Within r²SCAN on HSE06 geometries, B on Si's site next to P on Si's site in beta-Si3N4 (P63/m) (charge +1, spin 1/2, about C1 symmetry, nucleus: N with 3 Si at 1.74 to 1.75 Å, 2.77 Å from the atom with the most spin) (remark: in a test radical the isotropic part was over 25% off the all-electron value) is found to have an isotropic hyperfine parameter A_iso of ¹⁴N of 9.82 MHz and a ¹⁴N anisotropic hyperfine constant b (A∥ = a + 2b) of 6.26 MHz.

N on O's site next to a vacancy of La in hexagonal La2O3 (P-3m1) (charge +1, spin 1/2, on the O site with 4 La at a mean 2.39 Å, about C1 symmetry, nucleus: N with 2 O at 1.36 to 1.37 Å and 3 La at 2.96 to 3.26 Å, part of the defect and with the most spin) was studied in DD-PBE0 on HSE06 geometries, where its isotropic hyperfine parameter A_iso of ¹⁴N equals 39.3 MHz, its ¹⁴N anisotropic hyperfine constant b (A∥ = a + 2b) equals 39.5 MHz, its ¹⁴N nuclear quadrupole coupling constant equals 4.97 MHz and its Voronoi spin population of the atom equals 0.657 electrons.